Simulation summary

compound	functional	remark	ΔE of dissociation at 0 K [eV]
the gas-phase dissociation ZrF(OH)⁺ → ZrF⁺ + OH	ωB97M-V//ωB97X-D3(BJ)	not checked against measurements	5.59
gas-phase dissociation TaF4(SMe)⁺ → TaF3(SMe) + F⁺	ωB97M-V//ωB97X-D3(BJ)	not checked against measurements	14.06